[r2SCAN] amorphous InGaZnO4, O vacancy holding one H (charge 0; as H on metal; the missing O was bonded to 2 In, 1 Ga and 1 Zn; nearest metals Ga at 2.1 Å, In at 2.2 Å, Zn at 2.3 Å, In at 2.3 Å and Zn at 3.3 Å) (remark: not checked against measurements; a learned potential made the glass; the structure isn't a minimum in HSE06; it may ionize in a larger cell; this form is never the stable one in HSE06): standard deviation of the full EPR spectrum due to In, Ga and H hyperfine splittings = 674.8 mT, RMS field spread σB of the whole In, Ga and H EPR hyperfine pattern about its center of gravity (largest single-nucleus contribution excluded) = 16.4 mT, effective fraction of the ~170-atom cell over which the spin is delocalised (participation ratio) = 0.034